{"compound": "O at the coincidence interface of Ir(111) with N-terminated WC-type TaN(0001)", "system": "most stable site, one solute atom per 1.02 nm², matched at 16:13 surface cells, rotated by 13.9°, TaN strained by 2.7% and 2.7%", "method": "r2SCAN", "remark": "an idealized interface, with no sites tried inside the TaN", "d_min(O-Ta) at the O solute [angstrom]": 1.86, "Q_Bader(O solute) [e]": -0.97}